HfNi3 in P63/mmc, (0001) surface, 10.7 Å film by r2SCAN (remark: doubtful) → density of states within about 0.2 eV of the Fermi energy 0.471 states/eV per atom
tantalum niobium nitride Ta2Nb3N5 in Amm2, #38, (010) face, 22.2-Å-thick slab by PBE → density of states within about 0.2 eV of the Fermi energy 0.263 states/eV per atom
hafnium tantalum carbide HfTa2C3 in I4/mmm, #139, (001) face, 13.5-Å-thick slab by rev-vdW-DF2 → density of states within about 0.2 eV of the Fermi energy 0.330 states/eV per atom
hafnium zirconium carbide HfZrC2 in R-3m, #166, (10-10) face, 5.7-Å-thick slab by PBEsol → density of states within about 0.2 eV of the Fermi energy 0.640 states/eV per atom